Calculated properties

MoPt2-type VPt2 in Immm, -1.5% biaxial strain in the (010) plane by rev-vdW-DF2 → electronic DOS in a window of about ±0.2 eV centered on the Fermi energy 0.666 states/eV per atom, mean magnitude of the group velocity on the Fermi surface 4.885 10⁵ m/s, strain energy per atom 7.241 meV atom⁻¹, mean in-plane stress σ∥ (positive = tensile) -5.520 GPa